Relaxed structures from a DFT study of Si on As's site at the Ga core of the Frank partial of vacancy type in GaAs (F-43m)

They can include metastable forms and reference structures, such as a clean host or a free molecule. Learned potentials proposed many of the starting structures, and made any amorphous part.

The defect in the dipole's cell (As307Ga308Si, charge -1), relaxed in r2SCAN:
616
Lattice="21.3215 -21.2769 -1.8854 20.0624 21.2769 1.9412 0 0 16.0337" pbc="T T T"
As 23.968 -11.875 0.048
Ga 26.287 -11.039 0.026
As 26.292 -8.582 0.031
Ga 28.541 -7.611 0.004
As 33.072 -7.454 0.027
Ga 7.865 -6.641 0.042
As 28.514 -5.203 0.021
Ga 24.011 -4.542 0.039
As 7.915 -4.17 0.03
Ga 30.563 -3.883 0.02
As 35.271 -3.737 0.027
Ga 10.278 -3.617 -0.034
Ga 3.35 -2.956 0.028
As 24.108 -2.108 0.038
Ga 29.566 -1.69 0.028
Ga 26.375 -1.226 0.019
As 3.497 -0.471 0.041
As 19.102 -18.347 0.086
Ga 21.484 -17.584 0.091
As 21.58 -15.119 0.07
Ga 23.935 -14.339 0.058
Ga 16.942 -14.106 0.073
As 16.999 -11.639 0.068
Ga 19.344 -10.951 0.063
Ga 12.429 -10.405 0.075
As 19.379 -8.5 0.061
As 12.445 -7.949 0.088
Ga 21.701 -7.754 0.051
Ga 14.813 -7.391 0.057
Ga 35.276 -6.247 0.051
As 21.71 -5.309 0.051
As 14.847 -4.959 0.059
Ga 17.193 -4.328 0.065
Ga 37.625 -2.848 0.054
As 17.247 -1.91 0.087
Ga 19.562 -1.173 0.066
Ga 12.704 -0.595 0.093
As 37.705 -0.353 0.056
Ga 14.956 2.117 0.215
As 12.601 1.736 0.868
Ga 9.471 7.572 1.785
As 7.358 6.186 1.937
As 14.092 7.655 1.922
As 9.534 10.03 1.873
As 16.307 11.025 1.947
Ga 11.687 11.34 1.91
Ga 27.456 -14.288 2.033
As 27.473 -11.787 2.038
Ga 29.687 -10.619 2.012
As 29.763 -8.157 2.028
Ga 25.151 -7.766 2.038
Ga 31.898 -6.776 2.034
As 25.152 -5.316 2.04
Ga 27.413 -4.386 2.025
As 31.893 -4.27 2.033
As 4.505 -3.835 2.03
Ga 6.893 -3.166 2.032
Ga 34.069 -2.927 2.033
As 27.729 -1.957 2.03
Ga 22.998 -1.25 2.045
As 7.174 -0.652 2.021
As 34.076 -0.306 2.036
Ga 4.812 0.317 2.019
Ga 38.95 0.446 2.042
Ga 31.878 0.977 2.016
As 22.988 1.178 2.044
Ga 25.297 1.951 2.031
As 4.966 2.819 2.008
As 32.158 3.468 2.014
Ga 7.372 3.609 2.015
Ga 34.545 4.022 2.011
As 25.303 4.359 2.021
As 18.538 4.523 2.042
Ga 27.65 4.925 2.016
Ga 20.827 5.302 2.024
As 34.648 6.514 2.01
As 27.725 7.36 2.004
As 20.846 7.742 1.991
Ga 30.105 7.861 2.005
Ga 23.161 8.479 1.995
Ga 16.338 8.585 1.961
As 30.124 10.32 1.997
As 23.188 10.923 1.98
Ga 25.527 11.604 1.987
Ga 18.612 11.867 1.962
As 25.562 14.052 1.976
As 18.635 14.322 1.952
Ga 20.974 15.105 1.964
As 21.043 17.564 1.956
As 22.677 -18.409 2.1
Ga 17.933 -17.499 2.09
As 25.116 -15.148 2.065
As 18.059 -15.017 2.078
Ga 20.418 -14.281 2.075
As 20.477 -11.816 2.066
As 13.545 -11.338 2.069
Ga 22.813 -11.046 2.054
Ga 15.897 -10.719 2.072
As 22.841 -8.587 2.052
As 15.922 -8.267 2.073
As 8.959 -7.567 2.053
Ga 18.269 -7.624 2.066
Ga 11.308 -6.964 2.062
As 18.295 -5.187 2.07
As 11.324 -4.479 2.068
Ga 20.609 -4.454 2.058
Ga 13.733 -4.115 2.065
As 20.69 -2.018 2.06
As 13.707 -1.72 2.074
Ga 16.085 -1.076 2.079
As 16.257 1.315 2.091
Ga 18.524 2.093 2.061
Ga 13.994 5.262 2.125
As 11.569 4.747 2.534
As 12.745 1.499 3.384
As 10.848 6.885 3.66
Ga 12.897 8.281 3.904
As 12.891 10.712 3.921
As 15.149 14.246 3.94
As 17.501 17.597 3.944
As 19.973 20.875 3.95
Ga 26.274 -11.039 4.043
As 26.283 -8.579 4.045
As 12.447 -7.938 4.043
Ga 28.517 -7.58 4.025
As 33.076 -7.466 4.038
As 28.501 -5.183 4.036
Ga 24.014 -4.545 4.047
Ga 30.56 -3.878 4.035
As 35.281 -3.738 4.044
Ga 3.353 -2.96 4.027
Ga 29.548 -1.695 4.012
Ga 26.372 -1.235 4.04
As 3.504 -0.476 4
As 37.708 -0.356 4.05
Ga 1.163 0.394 3.994
As 30.536 0.501 4.033
Ga 35.35 0.505 4.029
As 26.398 1.147 4.044
Ga 21.861 2.017 4.048
Ga 15.041 2.111 4.026
As 8.553 2.615 4.044
As 35.614 3.041 4.027
Ga 3.744 3.651 3.994
As 28.738 4.116 4.041
As 21.916 4.452 4.035
Ga 31.129 4.47 4.03
Ga 24.224 5.19 4.041
Ga 17.432 5.346 4.044
As 31.21 6.933 4.015
Ga 33.575 7.476 4.016
As 24.273 7.621 4
As 17.439 7.779 3.985
Ga 26.613 8.274 3.986
Ga 19.735 8.586 3.996
As 26.642 10.709 3.985
As 19.749 11.034 3.973
Ga 29.016 11.249 3.998
Ga 15.132 11.773 3.951
Ga 22.075 11.797 3.981
As 22.12 14.253 3.97
Ga 24.472 14.969 3.981
Ga 17.465 15.13 3.955
Ga 19.868 18.398 3.956
As 19.104 -18.349 4.1
Ga 21.489 -17.588 4.105
As 21.577 -15.122 4.083
Ga 23.932 -14.343 4.073
Ga 16.941 -14.112 4.081
As 23.96 -11.878 4.061
As 16.999 -11.645 4.073
Ga 19.344 -10.953 4.071
Ga 12.436 -10.393 4.058
As 19.379 -8.502 4.068
Ga 21.702 -7.757 4.058
Ga 14.812 -7.371 4.083
Ga 7.858 -6.637 4.057
Ga 35.279 -6.262 4.054
As 21.712 -5.311 4.059
As 14.838 -4.934 4.092
Ga 17.189 -4.325 4.075
As 7.9 -4.163 4.061
Ga 37.638 -2.852 4.06
As 24.104 -2.112 4.052
As 17.247 -1.906 4.065
Ga 19.561 -1.167 4.054
Ga 12.709 -0.787 4.133
Ga 8.248 0.113 4.146
As 19.562 1.263 4.09
As 15.17 4.504 4.086
Ga 10.268 -3.642 4.175
Ga 11.027 3.093 4.249
As 10.353 -1.223 4.814
Ga 28.615 1.824 4.798
Ga 9.557 7.331 5.785
As 9.598 9.879 5.83
As 7.346 6.148 5.899
As 13.993 7.524 5.937
Ga 11.687 11.315 5.923
Ga 27.491 -14.31 6.046
As 27.488 -11.803 6.034
Ga 29.717 -10.664 5.956
As 29.776 -8.187 6.002
Ga 25.149 -7.761 6.05
Ga 31.896 -6.778 6.036
Ga 27.413 -4.377 6.044
As 31.891 -4.268 6.044
As 4.47 -3.85 6.04
As 27.747 -1.95 6.044
As 34.129 -0.341 6.047
Ga 4.667 0.338 6.029
Ga 31.934 0.863 6.037
As 22.944 1.167 6.049
Ga 25.225 1.91 6.038
As 4.95 2.821 5.998
As 32.154 3.407 6.028
Ga 7.373 3.601 6.016
Ga 34.528 4.013 6.033
As 25.344 4.34 6.027
Ga 27.676 5.058 6.023
Ga 20.81 5.291 6.04
As 34.646 6.505 6.024
As 27.711 7.457 6.01
As 20.858 7.733 5.996
Ga 30.109 7.879 6.013
Ga 16.25 8.515 5.979
Ga 23.17 8.48 6.001
As 30.132 10.334 6.005
As 23.189 10.922 5.988
As 16.283 10.977 5.96
Ga 25.533 11.585 5.995
Ga 18.592 11.843 5.974
As 25.562 14.038 5.988
As 18.628 14.304 5.962
Ga 20.969 15.095 5.971
As 21.043 17.557 5.96
As 22.689 -18.408 6.113
Ga 17.93 -17.498 6.102
As 25.134 -15.148 6.074
As 18.056 -15.015 6.089
Ga 20.414 -14.28 6.085
As 20.475 -11.815 6.076
As 13.535 -11.317 6.076
Ga 22.809 -11.043 6.066
Ga 15.896 -10.732 6.078
As 22.84 -8.585 6.063
As 15.923 -8.286 6.075
As 8.972 -7.574 6.059
Ga 18.267 -7.629 6.073
Ga 11.357 -7.092 6.075
As 25.153 -5.311 6.052
As 18.291 -5.194 6.075
As 11.41 -4.664 6.082
Ga 20.604 -4.46 6.064
Ga 13.745 -4.011 6.099
Ga 6.836 -3.167 6.063
Ga 34.077 -2.951 6.052
As 20.661 -2.026 6.066
As 13.857 -1.567 6.14
Ga 22.973 -1.26 6.053
Ga 16.206 -1.034 6.086
As 6.926 -0.636 6.082
Ga 38.953 0.445 6.057
As 16.057 1.369 6.132
Ga 18.389 2.109 6.078
As 18.509 4.534 6.068
Ga 13.898 5.076 6.072
As 12.107 3.433 6.384
As 10.383 -1.187 7.341
Ga 28.615 1.826 7.271
As 10.703 6.864 7.841
Ga 12.83 8.203 7.934
As 12.874 10.663 7.933
As 15.143 14.241 7.95
Ga 26.287 -11.039 8.044
As 26.292 -8.582 8.048
Ga 28.541 -7.613 8.023
As 33.07 -7.454 8.048
As 28.515 -5.205 8.037
As 7.915 -4.17 8.047
Ga 10.278 -3.617 7.983
Ga 3.352 -2.957 8.045
Ga 26.37 -1.229 8.039
Ga 8.334 0.209 7.962
Ga 1.161 0.395 8.033
As 30.535 0.501 8.039
As 26.399 1.152 8.032
As 8.584 2.824 8.044
As 35.613 3.039 8.04
Ga 3.764 3.651 8.003
As 28.737 4.122 8.011
As 21.924 4.449 8.038
Ga 31.13 4.472 8.022
Ga 24.229 5.189 8.014
As 31.21 6.934 8.017
Ga 33.571 7.491 8.023
As 24.27 7.62 8.011
As 17.448 7.777 7.98
Ga 26.611 8.271 8.031
Ga 19.742 8.582 7.99
As 26.639 10.705 8.01
As 19.75 11.029 7.979
Ga 29.011 11.246 8.008
Ga 15.112 11.757 7.955
Ga 22.074 11.791 7.989
As 22.111 14.246 7.979
Ga 24.46 14.958 7.986
Ga 17.463 15.127 7.962
As 17.505 17.598 7.954
Ga 19.877 18.401 7.963
As 19.994 20.878 7.955
As 19.102 -18.347 8.109
Ga 21.484 -17.584 8.109
As 21.58 -15.119 8.088
Ga 23.935 -14.339 8.075
Ga 16.942 -14.106 8.094
As 23.968 -11.875 8.065
As 16.999 -11.639 8.085
Ga 19.344 -10.951 8.08
Ga 12.429 -10.405 8.093
As 19.378 -8.5 8.077
As 12.445 -7.949 8.104
Ga 21.7 -7.755 8.068
Ga 14.813 -7.391 8.074
Ga 7.865 -6.641 8.059
Ga 35.277 -6.26 8.068
As 21.709 -5.309 8.068
As 14.847 -4.959 8.076
Ga 24.01 -4.543 8.056
Ga 17.193 -4.328 8.082
Ga 30.562 -3.881 8.054
As 35.28 -3.737 8.068
Ga 37.638 -2.854 8.072
As 24.103 -2.109 8.054
As 17.247 -1.91 8.104
Ga 29.55 -1.697 8.05
Ga 19.561 -1.173 8.084
Ga 12.704 -0.595 8.11
As 3.499 -0.472 8.056
As 37.709 -0.357 8.066
Ga 35.351 0.503 8.064
As 19.568 1.258 8.051
Ga 21.865 2.015 8.054
As 15.112 4.52 8.116
Ga 17.388 5.348 8.078
Ga 14.956 2.116 8.232
Ga 10.728 4.359 8.158
As 12.601 1.736 8.885
Ga 9.471 7.572 9.802
As 14.093 7.654 9.939
As 9.533 10.029 9.891
Ga 11.686 11.337 9.927
Ga 29.687 -10.619 10.03
As 29.763 -8.158 10.047
Ga 27.413 -4.385 10.041
As 4.505 -3.835 10.048
Ga 6.893 -3.166 10.049
As 27.73 -1.956 10.042
As 7.174 -0.652 10.038
Ga 4.812 0.317 10.036
Ga 25.297 1.951 10.047
As 4.966 2.819 10.026
As 32.158 3.469 10.041
Ga 7.372 3.609 10.033
Ga 34.545 4.022 10.05
As 25.303 4.359 10.037
Ga 27.65 4.925 10.037
Ga 20.827 5.302 10.041
As 7.358 6.185 9.954
As 34.648 6.514 10.028
As 27.725 7.359 10.019
As 20.846 7.741 10.008
Ga 30.105 7.861 10.023
Ga 23.161 8.479 10.012
Ga 16.338 8.583 9.977
As 30.123 10.32 10.014
As 23.188 10.923 9.997
As 16.308 11.023 9.964
Ga 25.528 11.604 10.004
Ga 18.613 11.865 9.979
As 25.563 14.052 9.993
As 18.638 14.32 9.97
Ga 20.976 15.104 9.981
As 21.045 17.563 9.974
As 22.675 -18.409 10.118
Ga 17.923 -17.497 10.111
As 25.115 -15.148 10.082
As 18.061 -15.015 10.097
Ga 20.418 -14.28 10.093
Ga 27.456 -14.288 10.05
As 20.478 -11.815 10.083
As 27.473 -11.787 10.055
As 13.546 -11.337 10.086
Ga 22.813 -11.045 10.072
Ga 15.898 -10.718 10.089
As 22.841 -8.587 10.068
As 15.922 -8.266 10.089
Ga 25.152 -7.766 10.055
As 8.958 -7.567 10.07
Ga 18.269 -7.623 10.083
Ga 11.308 -6.964 10.079
Ga 31.897 -6.776 10.058
As 25.152 -5.315 10.056
As 18.295 -5.186 10.086
As 11.324 -4.479 10.085
Ga 20.609 -4.454 10.075
As 31.893 -4.271 10.06
Ga 13.733 -4.115 10.082
Ga 34.068 -2.927 10.074
As 20.69 -2.017 10.077
As 13.708 -1.72 10.091
Ga 22.998 -1.25 10.064
Ga 16.085 -1.076 10.096
As 34.076 -0.306 10.057
Ga 38.95 0.446 10.073
Ga 31.878 0.978 10.057
As 22.988 1.178 10.059
As 16.257 1.315 10.107
Ga 18.524 2.093 10.077
As 18.538 4.522 10.059
Ga 13.994 5.261 10.142
As 11.569 4.746 10.551
As 12.745 1.499 11.402
As 10.848 6.884 11.678
Ga 12.896 8.281 11.92
As 12.891 10.712 11.939
Ga 28.516 -7.579 12.044
Ga 3.35 -2.96 12.044
Ga 29.565 -1.688 12.033
As 3.502 -0.476 12.015
Ga 1.159 0.393 12.012
Ga 15.042 2.111 12.043
As 35.616 3.031 12.046
Ga 3.743 3.65 12.011
As 31.21 6.935 12.032
Ga 33.575 7.477 12.037
As 24.273 7.621 12.016
As 17.439 7.779 12.002
Ga 26.613 8.275 12.003
Ga 19.736 8.586 12.013
As 26.642 10.709 12.002
As 19.749 11.033 11.991
Ga 29.017 11.249 12.015
Ga 15.132 11.773 11.966
Ga 22.075 11.796 11.998
As 15.149 14.246 11.96
As 22.12 14.253 11.988
Ga 24.472 14.969 11.998
Ga 17.465 15.13 11.971
As 17.501 17.597 11.966
Ga 19.867 18.398 11.972
As 19.973 20.875 11.961
As 19.099 -18.352 12.117
Ga 21.481 -17.589 12.122
As 21.577 -15.123 12.1
Ga 23.931 -14.343 12.09
Ga 16.939 -14.11 12.097
As 23.96 -11.878 12.078
As 17 -11.643 12.09
Ga 19.345 -10.951 12.087
Ga 26.274 -11.039 12.06
Ga 12.436 -10.393 12.075
As 26.283 -8.579 12.062
As 19.38 -8.5 12.085
As 12.448 -7.937 12.06
Ga 21.703 -7.755 12.075
As 33.077 -7.467 12.059
Ga 14.812 -7.371 12.1
Ga 7.857 -6.637 12.074
Ga 35.277 -6.249 12.071
As 21.713 -5.31 12.076
As 28.5 -5.181 12.052
As 14.839 -4.933 12.109
Ga 24.015 -4.544 12.064
Ga 17.189 -4.325 12.092
As 7.9 -4.163 12.078
Ga 30.561 -3.881 12.069
As 35.271 -3.738 12.085
Ga 37.625 -2.846 12.076
As 24.11 -2.11 12.068
As 17.247 -1.906 12.082
Ga 19.561 -1.167 12.072
Ga 26.379 -1.231 12.061
Ga 12.708 -0.787 12.15
As 37.704 -0.351 12.06
As 30.532 0.511 12.069
Ga 35.322 0.479 12.119
As 26.395 1.151 12.06
As 19.562 1.263 12.106
Ga 21.861 2.017 12.064
As 8.553 2.615 12.061
As 28.739 4.12 12.059
As 15.17 4.504 12.103
As 21.916 4.451 12.052
Ga 31.131 4.473 12.063
Ga 24.223 5.19 12.058
Ga 17.432 5.346 12.061
Ga 10.268 -3.641 12.192
Ga 8.247 0.113 12.163
Ga 11.027 3.093 12.266
As 10.352 -1.222 12.831
Ga 28.61 1.829 12.815
Ga 9.556 7.332 13.802
As 9.598 9.879 13.847
As 7.346 6.148 13.916
Ga 11.687 11.318 13.94
Ga 29.716 -10.662 13.973
As 29.777 -8.186 14.019
Ga 4.664 0.338 14.045
As 4.949 2.821 14.015
As 32.149 3.396 14.045
Ga 7.372 3.601 14.033
Ga 34.524 4.008 14.049
As 25.343 4.341 14.044
Ga 27.674 5.06 14.04
As 34.647 6.504 14.041
As 13.993 7.524 13.954
As 27.711 7.459 14.027
As 20.858 7.734 14.014
Ga 30.109 7.881 14.03
Ga 16.25 8.517 13.996
Ga 23.17 8.48 14.019
As 30.132 10.336 14.022
As 23.189 10.922 14.005
As 16.282 10.978 13.977
Ga 25.533 11.584 14.012
Ga 18.591 11.845 13.99
As 25.561 14.038 14.005
As 18.625 14.306 13.979
Ga 20.967 15.096 13.987
As 21.041 17.558 13.978
As 22.687 -18.408 14.129
Ga 17.921 -17.496 14.115
As 25.133 -15.149 14.09
As 18.058 -15.013 14.104
Ga 20.414 -14.279 14.101
Ga 27.49 -14.309 14.063
As 20.476 -11.814 14.092
As 27.488 -11.803 14.051
As 13.535 -11.316 14.093
Ga 22.809 -11.042 14.082
Ga 15.896 -10.731 14.094
As 22.84 -8.584 14.079
As 15.923 -8.285 14.092
Ga 25.149 -7.761 14.067
As 8.972 -7.574 14.076
Ga 18.267 -7.628 14.09
Ga 11.357 -7.092 14.092
Ga 31.892 -6.766 14.053
As 25.152 -5.311 14.069
As 18.291 -5.193 14.092
As 11.41 -4.664 14.099
Ga 20.605 -4.46 14.081
Ga 27.412 -4.376 14.061
As 31.911 -4.27 14.061
Ga 13.745 -4.011 14.116
As 4.468 -3.85 14.057
Ga 6.834 -3.167 14.079
Ga 34.06 -2.831 14.069
As 20.664 -2.026 14.083
As 27.75 -1.95 14.061
Ga 22.977 -1.261 14.07
Ga 16.206 -1.033 14.103
As 6.924 -0.636 14.099
Si 34.123 -0.334 14.064
Ga 38.946 0.437 14.075
Ga 31.998 0.821 14.055
As 22.942 1.167 14.066
As 16.057 1.369 14.149
Ga 25.221 1.911 14.055
Ga 18.39 2.109 14.095
As 18.509 4.535 14.085
Ga 13.898 5.077 14.089
Ga 20.81 5.291 14.057
As 13.857 -1.567 14.157
As 12.107 3.433 14.4
Ga 28.61 1.831 15.288
As 10.383 -1.186 15.357
As 10.703 6.864 15.858
Ga 8.333 0.209 15.978
Ga 1.157 0.394 16.049
As 30.53 0.511 16.038
Ga 35.324 0.478 16.008
As 26.395 1.155 16.05
Ga 3.762 3.651 16.02
As 28.738 4.126 16.027
Ga 31.132 4.474 16.023
Ga 24.228 5.189 16.031
As 31.21 6.937 16.034
Ga 33.572 7.492 16.036
As 24.271 7.62 16.029
As 17.447 7.779 15.997
Ga 12.83 8.204 15.951
Ga 26.611 8.272 16.048
Ga 19.742 8.583 16.007
As 12.874 10.664 15.95
As 26.639 10.706 16.028
As 19.749 11.03 15.996
Ga 29.011 11.246 16.025
Ga 15.111 11.762 15.972
Ga 22.073 11.792 16.005
As 15.139 14.244 15.967
As 22.11 14.246 15.996
Ga 24.458 14.958 16.003
Ga 17.458 15.132 15.978
As 17.498 17.601 15.971
Ga 19.869 18.402 15.98
As 19.992 20.879 15.971
As 19.568 1.258 16.069
Ga 21.865 2.015 16.072
As 8.584 2.824 16.06
As 35.616 3.029 16.054
As 21.923 4.449 16.056
As 15.111 4.52 16.133
Ga 17.388 5.349 16.095
Ga 10.728 4.36 16.175
